NiCo$_{3}$Fe$_{12}$ [Pm-3m]; DFT-HSE06; density of states within about 0.4 eV of the Fermi level 0.364 states/eV per atom; spin polarisation near the Fermi level -49.30 %; largest spin moment on one atom 3.106 μB